Computed values

PBEsol run on tetragonal MgLaTiO4 in I4mm, tetragonal finished: enthalpy of formation = -2.7 eV atom⁻¹
SCAN run on trigonal Au2CuInSb in P3m1, trigonal finished: N(E) within ~0.2 eV of EF = 0.327 states/eV per atom
PBEsol run on monoclinic Cd3SSeTe in Cm, monoclinic, Cm order with 57% unlike pairs finished: density = 5.525 g/cm3, average nearest-neighbor distance ⟨dNN⟩ = 2.603 Å, unit-cell parameter a = 7.502 Å, unit cell dimension b = 13.03 Å, unit-cell edge length c = 7.506 Å, lattice parameter β (conventional cell) = 109.3 degrees
rVV10 run on monoclinic SnWSe4 in P2/m, monoclinic finished: computed bandgap energy = 0.0 eV
r2SCAN run on hexagonal ordered In0.25Ga0.75N in P63mc, hexagonal, +1.12% shear strain between [1-100] and [0001] finished: average nearest-neighbor distance ⟨dNN⟩ = 1.974 Å, minimum first-shell distance around In = 2.122 Å, distance from indium to the furthest atom in its first coordination sphere = 2.168 Å
PBE run on Hf2TiSe6, sheet, -2% uniaxial strain in its plane, at right angles to a shortest lattice vector finished: electron work function = 5.2 eV
r2SCAN+rVV10 run on TiGeSi in P2, at 12 GPa finished: N(E) within ~0.4 eV of EF = 0.319 states/eV per atom
PBE run on cubic perovskite YAlO3 finished: average electron effective mass = 0.46 mₑ
r2SCAN run on Mg4SeTe3 in P-4m2 finished: cell volume per atom = 32 Å3/atom
PBEsol run on cubic Ba2AlTaO6 in Fm-3m, cubic finished: εs = 23
PET-MAD-S 1.6+D3(BJ) (machine-learned potential) run on tetragonal Rb2MgZnF6 in P4/mmm, tetragonal finished: cell volume per atom = 13 Å3/atom
LDA run on orthorhombic ThCdSe3 in Cmcm, orthorhombic (remark: doubtful: it includes the strain energy of another functional's geometry) finished: enthalpy of formation = -1.2 eV atom⁻¹